First-principles data

4H-SiC [P63mc], Au migration by the interstitial mechanism, path: the lowest for long-range travel within one plane, charge -1 | HSE06 (remark: not checked against measurements) | E$_{mig}$ 1.73 eV
corundum-type gallium oxide, Ga-site Na, q = -2, without phonon-carrier scattering, orientational average | PBEsol (partly with r2SCAN force constants) + T-matrix and Boltzmann transport (remark: the same calculation in r2SCAN missed its lab check on dopants that give free carriers; the defect's scattering is probably a little low) | defect concentration for a 10% reduction in lattice thermal conductivity at room temperature 1.5e+20 cm^-3
the aqueous cleavage of the Si-Si bond of SiH2(OH)-SiH3 (a cluster model of silicon) by OH⁻, 3 further explicit waters, etchant at 1 mol/L, associative path | LC-ωPBE-D3(BJ)/SMD//B3LYP-D4 (remark: this method missed its lab check; the change with temperature is unreliable) | log10 of the Eyring rate constant per bond (s⁻¹) at 80 °C and 1 M etchant 4.2
hafnium oxide (HfO$_{2}$) [P2$_{1}$/c], baddeleyite-type, a < b < c setting, β = 100°, fully relaxed uniaxial tension in the [101] direction | r2SCAN | transverse strain along [010] at 6.2% tensile strain -2.1 % | transverse strain along [010] at 7.5% tensile strain -2.6 %
bare Ru(0001) substrate, ordered monolayer of the alkyne C6H10 (R-C≡CH → RCC* + ½ H2, R = butyl), Γ = 5.29 molecules nm⁻², 1/cell | r2SCAN+rVV10 on rev-vdW-DF2 geometries (remark: not checked against measurements) | ΔE$_{rxn}$ per molecule (vs uncoated surface + gas, negative if favourable) -2.91 eV | bare-surface work function Φ$_{0}$ 5.16 eV
reaction YCl$_{2}$(SH)(g) → YCl(SH)(g) + Cl(g) | r2SCAN-D4//ωB97X-D3(BJ) (remark: not checked against measurements) | BDE(0 K) 5.41 eV
monoclinic ZrO2 [P21/c], vacancy of Zr, net spin 1 μB at charge -1 and 0 μB at charge -2, in a metastable form at charge -1 | HISS (remark: one charge is never the lowest (negative U)) | ΔQ in the one-dimensional configuration coordinate diagram (-1/-2) 3.68 amu^½ Å | maximum atomic displacement between charge states -1 and -2 0.42 Å
amorphous indium gallium zinc oxide with an atomic ratio of In:Ga:Zn = 2:1:1, Zn atom (bonded to 4 O; to 5 O without the defect; 3.49 Å from the defect) at interstitial H (charge -1; as H on metal; nearest metals Zn at 1.6 Å, In at 2.1 Å, Ga at 2.7 Å, Zn at 2.8 Å and In at 3.2 Å) | HSE06 on r2SCAN geometries (remark: such values missed their lab check; a learned potential made the glass; usually not the lowest form at this charge) | zinc-67 quadrupolar coupling C_Q -19.8 MHz
alpha-Al2O3 [R-3c], vacancy of Al, net spin 1 μB at charge -2 and 0 μB at charge -3 | r2SCAN (remark: less sure for a partly filled level; this method missed its lab check) | (2-/3-) thermodynamic transition level above the valence band edge 1.28 eV | (2-/3-) thermodynamic transition level below the conduction band edge 5.87 eV
reaction Co(cyclo[CCHCHCHCH])* → Co* + cyclo[CCHCHCHCH]* on Co/Si-terminated CoSi(100) precovered with 15.4 Si per nm², in-plane cell area 1.17 nm² | harmonic transition-state theory on rev-vdW-DF2 (remark: this method missed its lab check on clean surfaces' barriers; the surface itself rearranges; the barrier may be too high, as the path starts above the reactants' lowest state; the saddle has no imaginary mode on a rigid slab) | log₁₀ of the forward rate constant k$_{f}$ (s⁻¹) at 200 °C -6.4 | log₁₀ of the forward rate constant k$_{f}$ (s⁻¹) at 300 °C -3.0 | log₁₀ of the forward rate constant k$_{f}$ (s⁻¹) at 400 °C -0.7
gas-phase dissociation GaH3(SMe2)⁻ (in loosely held pieces) → GaH2(SMe2) + H⁻ | ωB97M-V//ωB97X-D3(BJ) (remark: not checked against measurements; the ion is at best metastable; a dipole-bound anion wouldn't show in this basis) | D(0 K) 2.54 eV
Si(001)/SiO$_{2}$ system, Si dangling bond (backed by three Si, a model of the Pb1 centre) with added Cl near the interface, 0.7 Å from interface 2 on the Si side | HSE06 (remark: one site in one model) | net spin moment of the cell at charge 0 0.00 Bohr magnetons | distance from the Cl atom to its nearest bonded neighbor, Si, in the 0 charge state 2.06 Å | IAO-based partial atomic charge on Cl at total charge 0 -0.27 e
ligand substitution reaction [Ga(NH$_{3}$)(H$_{2}$O)$_{5}$]³⁺ + NH$_{3}$ → [Ga(NH$_{3}$)$_{2}$(H$_{2}$O)$_{4}$]³⁺ + H$_{2}$O in water | DLPNO-CCSD(T)/CBS//B3LYP-D4 plus ωB97M-V/SMD solvation with no outer waters (remark: the same calculation in ωB97M-V/SMD missed its lab check; the method's mean absolute error on like measurements is 9.5 log units) | log K for binding at 25 °C 7.8
SiI2OC(CH3)(CHC(CH3)(O)) adsorbed on Si-terminated CoSi2(111) | RPBE//rev-vdW-DF2 (remark: the same calculation in rev-vdW-DF2 missed its lab check) | E$_{form}$ relative to CH$_{4}$, H$_{2}$O, SiH$_{4}$, HI and H$_{2}$ gases 4.69 eV
the aqueous cleavage of the Ge-O bond of GeF3-OSiH3 (a cluster model of SiGe's oxide) by H3PO4, 3 further explicit waters, etchant at 1 mol/L, associative path | ωB97M-V/SMD//B3LYP-D4 (remark: this method missed its lab check) | ΔG‡ component at 25 °C from the electronic energy in vacuum 67.8 kJ/mol | contribution of implicit solvation to the free energy of activation at 25 °C -16.2 kJ/mol | ZPE correction to the activation free energy at 25 °C 1.1 kJ/mol | thermal enthalpy contribution to ΔG‡ at 25 °C -1.6 kJ/mol | entropic component of the activation free energy (−TΔS, 25 °C) 2.5 kJ/mol
amorphous indium gallium zinc oxide with an atomic ratio of In:Ga:Zn = 1:2:1, Ga atom (bonded to 4 O at 1.83 to 1.85 Å), defect-free, melt-quenched sample 1 | HSE06 on r2SCAN geometries (remark: such values missed their lab check; a learned potential made the glass) | nuclear quadrupole coupling constant C_Q of ⁷¹Ga 11.4 MHz
copper (Cu) [Fm$\bar{3}$m], tensile axis ∥ [111], all other σ$_{ij}$ = 0 | RPBE (remark: past the first instability in r2SCAN) | true stress in tension at 27.5% strain 18.0 GPa
TaN [P-6m2], B trapped at a vacancy of Ta, B next to 2 N | r2SCAN | net Bader charge of boron 1.25 e | B Bader volume 5.1 Å^3
Al–Au pair (neutral atoms, isolated), lowest electronic state found, relative to the separated-atom limit | scalar-relativistic PBE0 (remark: not checked against measurements) | pair potential V(r) at r = 0.6 Å 833.0 eV | pair potential V(r) at r = 0.7 Å 494.1 eV | pair potential V(r) at r = 0.8 Å 306.2 eV | pair potential V(r) at r = 0.9 Å 194.0 eV | pair potential V(r) at r = 1 Å 123.0 eV | pair potential V(r) at r = 1.1 Å 77.58 eV
monoclinic (P21/c) HfO2 with Ce on 6.25% of the cation sites, clamped to the polar phase's (111) plane at -2% biaxial strain, in its own lowest orientation, one quasi-random Hf30Ce2O64 cell | r2SCAN (remark: not checked against measurements; the monoclinic phase is strongly distorted) | calculated electronic band gap (counting any defect levels) 2.55 eV
cadmium (Cd) [P6$_{3}$/mmc], shear displacement of 1/3[1$\bar{1}$00] across the (0001) slip plane | LDA on r2SCAN geometries (remark: not checked against measurements) | γ$_{usf}$ with in-plane atomic positions held fixed and relaxation along the plane normal 81.3 mJ/m² | GSFE at full slip (normal relaxation only) 68.3 mJ/m²
CH$_{3}$CH$_{2}$CH$_{3}$ on Al/Rh-terminated RhAl(110) | optB88-vdW//rev-vdW-DF2 (remark: the same calculation in rev-vdW-DF2 missed its lab check on binding energies) | adsorption free energy in the harmonic approximation at 200 °C and 10 Pa 0.65 eV | adsorption free energy in the harmonic approximation at 300 °C and 10 Pa 0.86 eV | adsorption free energy in the harmonic approximation at 400 °C and 10 Pa 1.08 eV
gaseous trisilylamine (SiH3(NSi2H6)), N atom (bonded to 3 Si), isolated molecule | r2SCAN+rVV10 | r(N-Si) 1.73 Å
perovskite cell of 4 SrTiO$_{3}$ units with co-substitution of 1 Ti by Zn and 2 Sr by La, lowest-energy configuration found, zero stress, space group P1, pseudocubic axes with a ≤ b ≤ c | PBEsol (remark: not checked against measurements) | lattice parameter a 3.903 Å | unit cell parameter b 3.919 Å | unit-cell dimension c 3.919 Å | formula unit volume V$_{fu}$ 59.96 Å^3 | average cation–anion–cation bond angle between linked octahedra 159.8 degrees | maximum lattice angle deviation from 90° 0.1 degrees